DFT results

At the scalar-relativistic r2SCAN level, a free pair of neutral iron and rhodium atoms (lowest electronic state found, spin-unrestricted) shows an expectation value of the total spin-squared operator S² at r = 0.25 Å of 3.76, an expectation value of the total spin-squared operator S² at r = 0.3 Å of 0.75, an expectation value of the total spin-squared operator S² at r = 0.35 Å of 3.75, an expectation value of the total spin-squared operator S² at r = 0.4 Å of 3.75, an expectation value of the total spin-squared operator S² at r = 0.45 Å of 3.76 and an expectation value of the total spin-squared operator S² at r = 0.5 Å of 3.76. According to TASK on r2SCAN geometries, silicon-doped GaAs (F-43m) with a dopant concentration of 6.9×10²⁰ atoms/cm³ (3.12% of the gallium replaced) (periodic array of neutral dopants, at the undoped r2SCAN lattice, no spin-orbit coupling) (remark: not checked against measurements) has a rigid-band Fermi level above the CBM of the pristine host at the same electron density of 0.656 eV and a density of states at the Fermi energy for a rigid-band model of the pristine host with equal electron density of 3.4e+21 per eV per cm³. According to PBEsol on r2SCAN geometries, Ir substituted at the Mo position in non-crystalline MoN (mean over sites) (remark: not checked against measurements; a learned potential made the glass; some hops end in hardly any well; only 2 sites gave a value; sites were chosen for an easy hop of the host's atom) has an Ea(vacancy hop) − Ea(Mo self-hop), from barrier difference minus vacancy binding of -0.57 eV. At the GGA-PBEsol level, anatase-phase TiO2 with 1 Zn substituted for Ti and 1 O atom removed in a cell of 16 formula units (lowest arrangement found, stress-free, space group Pm, the ideal anatase cell's axes a ≤ b) (remark: the same calculation in PBEsol on the r2SCAN+rVV10 structure missed its lab check) shows an electronic dielectric constant along a of 6.56, an optical dielectric constant along the b axis of 6.10 and an ε^∞_cc of 5.96. According to LAK + defect scattering theory, a Ti_Si center in NiSi in Pnma (remark: not checked against measurements) has a direction-averaged residual resistivity per atomic percent in the dilute limit of 18.8 μΩ cm per at.%. At the HSE06 (relaxed in HSE06) level, fluorine incorporated in place of oxygen in an amorphous In-Ga-O network (In-to-Ga ratio of 1 to 1) (at an O site originally bonded to Ga at 1.84 Å, Ga at 1.86 Å, In at 2.08 Å, Fermi level at the conduction band minimum, against ½F2 and ½O2) (remark: a learned potential made the glass; not checked against measurements; one site in one model) shows a formation energy in charge state +1 of -0.78 eV. At the RPBE//r2SCAN+rVV10 level, the reaction Al* + 3 F* + 3 CH3OH(g) → Al vacancy + Al(OCH3)3(g) + 3 HF(g) at a top Al atom (originally bonded to 4 F and 2 O) on AlOF in the amorphous phase (in a rebuilt form of the surface, 1.39 nm² cell) (remark: r2SCAN+rVV10 missed its lab check on which materials etch; one site of one small amorphous model) shows an overall reaction energy per atom removed of 4.71 eV. At the r2SCAN meta-GGA level, interstitial H next to interstitial H in HfO2 in Pca21 (charge 0, C1 symmetry, local vibrational mode: the 4th highest of 4, mainly a rattling of the whole H2 molecule) shows a harmonic vibrational frequency of 959 cm-1. According to GGA-PBEsol, randomly distributed substitutional Si on Ni sites in Ni2Si in Pnma (3.1 per 100 lattice sites, or 5% of the Ni sites) has a N(EF) of 0.45 states/(eV atom). At the HSE06-D3(BJ)//r2SCAN+rVV10 level, the reaction [C5H7O2]* + Ru(EtCp)2 → EtCp* + [C5H7O2]Ru(EtCp)* (Ru(EtCp)2 = bis(ethylcyclopentadienyl)ruthenium) at a full inhibitor layer of acetylacetone (enol) (bound by Hacac + OH* → C5H7O2* + H2O; 3.0 per nm²) on hydroxylated m-ZrO2(-111), bridging OH coverage 4.5 nm⁻² (1.33 nm² cell) (remark: not checked against measurements; from a constrained structure, not a true saddle) shows a TS energy relative to separated reactants of 5.60 eV and a reaction barrier from the adsorbed state of 6.31 eV. At the transition-state theory on rev-vdW-DF2//r2SCAN+rVV10 (no better than guessing on published processes) level, the initial uptake of HfCl4 after the inhibitor butylphosphonic acid (100 Pa; a full layer wherever it stays) on clean Ru(0001) vs. amorphous HfO2 with 6.7 OH/nm² (precursor at 10 Pa) (remark: this method missed its lab check on sticking probabilities; first steps on ideal surfaces, not a film's selectivity; one patch of a glass that a learned potential made; this approach missed its lab check on selectivity; uptake on HfO2 may be too high; uptake on Ru(0001) is rough) shows a log10 of the uptake selectivity for Ru(0001) over HfO2 (ratio of rates) at 150 °C of -21.0 and a log10 of the uptake selectivity for Ru(0001) over HfO2 (ratio of rates) at 250 °C of -16.9. At the r2SCAN+rVV10 level, the etch step (*Ge)2GeCl2 + HCl(g) → (*Ge)GeCl3 + *GeH (HCl breaking the Ge-Ge back bond; once the site has reacted with 1 Cl2) on Si0.5Ge0.5(100)-(2×1) with its dimer atoms each bearing one Cl (at a site where one Ge atom starts bonded to Cl at 2.14, Cl at 2.25, Ge at 2.43, Ge at 2.53 Å, 1.22 nm² cell) (remark: includes the strain of a crowded layer; one random arrangement of the alloy) shows an interatomic Ge-Cl distance in the activated complex (bond made by the reaction) of 2.55 Å, an interatomic Ge-H distance in the activated complex (bond made by the reaction) of 2.70 Å, a chlorine-hydrogen distance in the transition-state geometry, for the bond that breaks of 1.31 Å, a Ge–Ge distance at the saddle point, bond broken by the reaction of 3.84 Å and a ν_imag of the transition state (lower bound) of 218 cm-1. According to optB88-vdW//rev-vdW-DF2, CN/Ir(211) (remark: the same calculation in rev-vdW-DF2 missed its lab check) has an E_form (ref. CH4(g), NH3(g), H2(g)) of 1.66 eV. At the a collision-limit estimate on ωB97M(2)//PBE0-D3(BJ) level, the gas-phase reaction ReCp(CO)2(OH2) → ReCp(CO)2 + H2O (remark: not checked against measurements) shows a maximum possible log10 k∞ at 200 °C, k∞ in s⁻¹ of 5.8, a maximum possible log10 k∞ at 300 °C, k∞ in s⁻¹ of 7.8 and a maximum possible log10 k∞ at 400 °C, k∞ in s⁻¹ of 9.2. According to rev-vdW-DF2//r2SCAN+rVV10, the reaction Ru(tmm)(CO)3 → Ru(tmm)(CO)2* + CO* (Ru(tmm)(CO)3 = tricarbonyl(trimethylenemethane)ruthenium) at a full inhibitor layer of ethanol (bound by EtOH → C2H5O* + ½ H2; 5.4 per nm²), less one molecule per cell, on bare Co(0001) (1.47 nm² cell) (remark: not checked against measurements; the reference layer relaxed to a lower form) has a reaction energy with the products still adsorbed, referenced to the separated reactants of -0.27 eV. According to transition-state theory on HSE06-D3(BJ)//r2SCAN+rVV10, HfCl4 adsorbed on a full inhibitor layer of butylamine (bound by BuNH2 → C4H11N*; 1.7 per nm²) on a-Si3N4 slab terminated by NH2 (4.3 nm⁻²) and NH (4.3 nm⁻²) (1.16 nm² cell) (remark: not checked against measurements; one patch of a glass that a learned potential made; the slab has a lower form; with estimated vibrations) has a molecular desorption activation energy from the local Arrhenius slope at 250 °C of 2.59 eV, a log10 of the molecular desorption rate constant in s⁻¹ at 150 °C of -12.1, a log10 of the molecular desorption rate constant in s⁻¹ at 250 °C of -6.2 and a log10 of the molecular desorption rate constant in s⁻¹ at 350 °C of -2.2. According to r2SCAN+rVV10, Hf(NO3)4 adsorbed on a-SiO2 with an OH site density of 4.1 sites/nm² (1.45 nm² cell) (remark: one patch of a glass that a learned potential made; the slab has a lower form) has a shortest distance from the molecule's Hf to the surface's O of 2.30 Å, a shortest distance from the molecule's O to the surface's H of 1.88 Å, a maximum Hf-O bond elongation upon adsorption of 8 % and an adsorbate net charge from Bader analysis of -0.08 e. According to r2SCAN ΔSCF, an In atom (with a share of the trapped electrons; neighbours O at 2.08, 2.11, 2.14 and 2.15 Å; nearest metal In at 2.96 Å; 1.88 Å from the defect) at an O vacancy (charge 0; the missing O was bonded to 3 In; nearest metals In at 1.7 Å, In at 1.9 Å, In at 2.0 Å, Zn at 3.1 Å and Zn at 3.4 Å) in amorphous InGaZnO4 of low density (4.75 g/cm³) (remark: not checked against measurements; a learned potential made the glass) has a core-electron binding energy shift ΔCEBE of In 3d from the In mean in the defect-free film of -0.45 eV. According to rev-vdW-DF2, the surface reaction SiHOCH3(a) → SiOCH3(a) + H(a) on the Si termination of HfSi(210) (unit cell axes b < c < a) (remark: this method missed its lab check) has an ETS − EIS, with the adsorbed reactant as initial state of 0.49 eV. According to B3LYP-D4/C-PCM, the third transition state in the aqueous cleavage of the Si-O bond of Si(CH2NH2)(OH)2-OSiH3 (a cluster model of a low-k film or a silane's monolayer) by HF with H3O⁺ (3 further explicit waters, etchant at 1 mol/L, its parts already together, associative path; at this point: Si-O breaks) has a Si–O distance to the leaving group of 2.261 Å and an imaginary-mode frequency νi (magnitude) of 129 cm-1. According to r2SCAN+rVV10, a substrate-free film of 4 cation layers cut parallel to (0001) from a wurtzite-type ZnO crystal (P63mc) (2×2 cell, with 2 × (OH⁻ added on the positive face and H⁺ added on the negative face) per 36 Å² cell) (remark: not checked against measurements) has a mean metal–ligand bond distance ⟨d⟩ in metal layer 1 numbered from the positive polar face of 2.030 Å, a mean metal–ligand bond distance ⟨d⟩ in metal layer 2 numbered from the positive polar face of 1.974 Å, a mean metal–ligand bond distance ⟨d⟩ in metal layer 3 numbered from the positive polar face of 1.972 Å and a mean metal–ligand bond distance ⟨d⟩ in metal layer 4 numbered from the positive polar face of 1.956 Å. According to r2SCAN+rVV10, the ligand transfer F* + HCl → Cl* + HF, which hands Cl to a top Al atom (originally bonded to 2 O and 2 F) on fluorinated α-Al2O3(0001), with 10.2 F per nm² (1.37 nm² cell) (remark: the starting site has a lower form) has a d(Cl–Al) of the new bond in the product of 2.06 Å. At the RPBE//rev-vdW-DF2 level, the SiCl2CH2CHCH2* → CH2CHCH2* + SiCl2* step on the Si-terminated IrSi(011) surface, indexed with b < a < c (remark: not checked against measurements) shows a reaction energy with each species adsorbed separately of -0.30 eV. According to transition-state theory on r2SCAN+rVV10, the reaction HCOOH → CHO2* + H* (by C-H scission) on Mo (110), bare (1.12 nm² cell, gas at 10 Pa) (remark: this method missed its lab check on sticking probabilities) has a log10 of the net rate per site in s⁻¹ at 150 °C, ignoring competing reactions of 4.6, a log10 of the net rate per site in s⁻¹ at 250 °C, ignoring competing reactions of 4.5, a log10 of the net rate per site in s⁻¹ at 350 °C, ignoring competing reactions of 4.5 and a log10 of the net rate per site in s⁻¹ at 450 °C, ignoring competing reactions of 4.5. At the HSE06 on r2SCAN+rVV10 geometries level, a free-standing (001) film of 6 cation layers cut from α-PbO2-type (Pbcn) TiO2 (indexed on a 4.5 × 5.5 × 4.9 Å cell, bare) (remark: not checked against measurements; the k-mesh can miss a band edge) shows an ionization energy averaged over both surfaces of 8.00 eV, an Eea averaged over the two sides of 3.90 eV and a calculated bandgap energy (counting any surface states) of 4.10 eV. At the transition-state theory on HSE06-D3(BJ)//r2SCAN+rVV10 level, the reaction Ge-H* + BuSH → Ge-SBu* + H2 (BuSH = butanethiol) on Ge(100)-(2×1), with one H on each dimer atom (1.28 nm² cell, gas at 10 Pa) (remark: r2SCAN+rVV10 missed its lab check on sticking probabilities) shows an activation energy for reaction out of the adsorbed state from the Arrhenius equation at 250 °C of 1.70 eV, a log10 of the first-order rate constant for reaction of the adsorbed species, in s⁻¹, at 250 °C of -4.2, a log10(k_rev/s⁻¹) at 250 °C of -9.1 and a log10 of the probability of reaction per gas-surface collision at 250 °C of -16.8. At the scalar-relativistic ωB97M-V level, an isolated pair of neutral B and Hg atoms (lowest electronic state found, relative to the separate atoms) (remark: not checked against measurements) shows an interatomic potential energy U(r) at r = 1.1 Å of 32.12 eV, an interatomic potential energy U(r) at r = 1.2 Å of 20.57 eV, an interatomic potential energy U(r) at r = 1.3 Å of 13.16 eV, an interatomic potential energy U(r) at r = 1.4 Å of 8.346 eV, an interatomic potential energy U(r) at r = 1.5 Å of 5.198 eV and an interatomic potential energy U(r) at r = 1.6 Å of 3.148 eV. According to r2SCAN with semicore states, an In atom (bonded to 6 O at 2.12 to 2.22 Å) in amorphous 4:2:3 indium-gallium-zinc oxide (defect-free, quenched sample 6) (remark: such values missed their lab check, which had only other elements; a learned potential made the glass) has a ¹¹⁵In C_Q of 116 MHz. At the HSE06 on r2SCAN geometries level, an H atom (of a hydroxyl; nearest O at 0.972 and 2.39 Å; its O has Zn at 2.04 Å (which has 4 O), Zn at 2.12 Å (4 O), Zn at 2.21 Å (5 O)) at interstitial H (charge -1; as a hydroxyl; nearest metals Zn at 2.4 Å, Zn at 2.6 Å, Zn at 2.7 Å, Zn at 2.7 Å and Zn at 2.9 Å) in amorphous In-Zn oxide (In:Zn = 1:1) (remark: such values missed their lab check, which had only other elements; a learned potential made the glass; it may ionize in a larger cell; metals trap two of the electrons, and in HSE06 such forms are almost never as stable as charge +1; includes a lasting rearrangement of the glass) shows a C_Q (e²qQ/h) of ²H of 0.285 MHz and an EFG tensor asymmetry of 0.06. At the ωB97M-V/SMD//B3LYP-D4 level, Ge–Si hydrolysis (cluster: GeH(SiH3)F-SiH3, model for: SiGe, reagent and solvent: water) (3 further explicit waters, in pure water, associative path) (remark: this method missed its lab check) shows a Gibbs energy change ΔG for forming the prereaction complex from the separated reactants at 25 °C of 16.5 kJ mol⁻¹, a ΔG of the first intermediate (adduct) vs. separated reactants at 25 °C of 12.6 kJ mol⁻¹, a Gibbs energy of the Ge–Si cleavage/H-transfer transition state TS2 at 25 °C relative to the reactants at infinite separation of 163.7 kJ mol⁻¹, a ΔG of the second intermediate vs. separated reactants (bond broken, new group bound to the center, 25 °C) of 159.0 kJ mol⁻¹, a free energy of the third transition state (2 hydrogen transfers) relative to the isolated reactants at 25 °C of 159.7 kJ mol⁻¹ and a ΔG of the product complex vs. separated reactants (25 °C) of -5.1 kJ mol⁻¹. According to PBE0-D3(BJ)/SMD//B3LYP-D4, the aqueous oxidation of the Si-H bond of Si(OSiH3)3-H (a cluster model of silicon's native oxide) by HOCl (3 further explicit waters, etchant at 1 mol/L, multistep oxidation) (remark: this method missed its lab check) has a Gibbs free energy barrier at 25 °C (largest rise from the reactants or any preceding minimum) of 101.5 kJ mol⁻¹ and a base-10 logarithm of the per-bond Eyring rate in s⁻¹ at 25 °C and an etchant concentration of 1 mol L⁻¹ of -5.0. According to transition-state theory on HSE06-D3(BJ)//r2SCAN+rVV10, the etch step (*Si)2(*SiCl)SnCl + HCl(g) → (*Si)2SnCl2 + *SiHCl (HCl breaking the Sn-Si dimer bond; Sn in place of the reacting Si atom) on chlorine-passivated Si(100)-2×1 surface with one chlorine atom on each dimer atom (1.18 nm² cell) (remark: r2SCAN+rVV10 missed its lab check on barriers) has a log10(r/s⁻¹) for barrier crossing per vacant site from the gas at 1 Torr and 25 °C of -23.1, a log10(r/s⁻¹) for barrier crossing per vacant site from the gas at 1 Torr and 250 °C of -12.0, a log10(r/s⁻¹) for barrier crossing per vacant site from the gas at 1 Torr and 600 °C of -6.0, a log₁₀ of the surface reaction rate constant k (s⁻¹) from the adsorbed state at 25 °C of -17.1 and a log₁₀ of the surface reaction rate constant k (s⁻¹) from the adsorbed state at 250 °C of -4.8.